Formula	Symmetry	Case	Functional	Nearest-neighbour Cr–P distance, charge state -2 [Å]	Cr displacement from the ideal lattice site, charge state -2 [Å]
ordered In0.25Al0.75P	#215	Cr replacing Al (Cr_Al), alloy with an ordered atomic arrangement	HSE06	2.45	0.00